DFT results

Q: What does PBEsol ΔSCF on r²SCAN+rVV10 geometries give for a surface Ti atom (bonded to 5 N, and to C of the adsorbate; 0.1 Å below the adsorbate-free surface's top heavy atom) beside intact adsorbed (benzene)(1,3-cyclohexadiene)ruthenium on clean TiN(100) (coverage 0.86 per nm²) (remark: its lab check passed, but had no case like this; partly dissociated, with a bond stretched by over 18%)?
A: The ΔBE(Ti 2p3/2) vs. the substrate peak is 0.04 eV.

Task: estimate the RPBE ΔSCF on r²SCAN+rVV10 geometries result for a surface Ti atom (bonded to 6 Si, and to O of the adsorbate; level with the adsorbate-free surface's top heavy atom) beside reacted N2O (split into N2 (on Ti) and O (on Si and Ti)) on bare C54-TiSi2(001) (coverage 0.64 per nm²) (remark: its lab check passed, but had no case like this; the thin slab distorts; the surface is metastable, as it has a lower form; other products may be lower).
Answer: ΔBE(Ti 2p3/2) vs. the substrate peak 0.73 eV